Calculations on zinc-blende CdTe (+1% [111] uniaxial strain) with PBE+D3(BJ) yield a strain energy per atom of 0.513 meV atom⁻¹ and a uniaxial stress (tension positive) of 0.472 GPa.
With PET-MAD-S 1.6 (machine-learned potential), we obtain for O6 Sn1 Sr2 Zr1 in I4/m (+1.5% (001) biaxial strain, out-of-plane dimension fixed) a strain energy per atom of 6.304 meV atom⁻¹ and a mean in-plane stress (negative in compression) of 4.807 GPa.
Calculations on C1 Si4 in Cm (+1% (0001) biaxial strain, out-of-plane dimension fixed) with Tersoff (force field) yield a strain energy per atom of 2.683 meV atom⁻¹ and a mean in-plane stress (negative in compression) of 2.665 GPa.
Calculations on S1 Se1 Sn2 in R-3m (-3% (10-10) biaxial strain, out-of-plane dimension fixed) with TPSS yield a strain energy per atom of 19.61 meV atom⁻¹ and a mean in-plane stress (negative in compression) of -4.267 GPa.
Calculations on Nb1 O4 V1 in I-4m2 (+0.5% isotropic strain within the (100) plane) with MACE-MPA-0 (machine-learned potential) yield a strain energy per atom of 0.394 meV atom⁻¹ and a mean in-plane stress (negative in compression) of 0.993 GPa.
Calculations on As1 Fe2 Sb1 in Amm2 (+3% isotropic strain within the (001) plane) with PET-OMat-S (machine-learned potential) yield a strain energy per atom of 15.96 meV atom⁻¹ and a mean in-plane stress (negative in compression) of 5.276 GPa.
With MACE-MPA-0 (machine-learned potential), we obtain for Li1 Na1 O2 V1 in Cm (+1.5% strain along [010], no Poisson relaxation) a strain energy per atom of 1.202 meV atom⁻¹ and a uniaxial stress (tension positive) of 1.866 GPa.
Calculations on Cu1 Ni1 in C2/m (-2.4% [010] uniaxial strain) with EAM (force field) yield a strain energy per atom of 4.696 meV atom⁻¹ and a uniaxial stress (tension positive) of -5.731 GPa.